Simulation summary

With LDA, we obtain for LiTiRuAs (F4̄3m) a harmonic mean of the directional hole effective masses of 0.762 m₀. With rVV10, we obtain for Hf₂ZrSSe₅ (Cm) a harmonic mean of the directional hole effective masses of 0.464 m₀, an isotropic shear modulus μ (Hill approximation) of 23.02 GPa, a Young's modulus (Voigt–Reuss–Hill average) of 56.89 GPa, a highest Γ-point phonon frequency of the simulation cell of 278.2 1/cm, an enthalpy of mixing ΔH_mix from the P31m end members Zr₃SSe₅ and Hf₃SSe₅ of 0.325 meV atom⁻¹ and a Poisson's ratio (Hill) of 0.235. With rVV10, we obtain for HgHCl (P1) a harmonic mean of the directional hole effective masses of 1.641 m₀. Calculations on Rb2CdGeS4 (I-4) with SCAN+rVV10 yield a harmonic mean of the directional hole effective masses of 1.074 m₀.